Computed values

gas-phase protolysis Cu(hfac)(cod) + CH3OH → Cu(CH3O)(cod) + Hhfac, Hhfac: hexafluoroacetylacetone (enol), cod: 1,5-cyclooctadiene, hfac: hexafluoroacetylacetonate | ωB97X-D3(BJ) | length of the newly formed Cu–O bond in the first product: 1.81 angstrom | first-product Mayer bond order for the newly created Cu–O bond: 0.86 | Hirshfeld atomic charge of copper in product 1: 0.38 e | H-O distance (new bond, second product): 0.99 angstrom | Mayer bond index for the H-O bond formed in the second product: 0.88